| Crystal | Space group | Method | Remark | Formation energy referenced to the P-3m1 phases of Mg2SiO4 and Mg2GeO4 [meV/atom] |
|---|---|---|---|---|
| ordered Mg2Si0.5Ge0.5O4 | P3m1, no. 156 | DFT-HSE06 | doubtful: it includes the strain energy of another functional's geometry | 0.992 |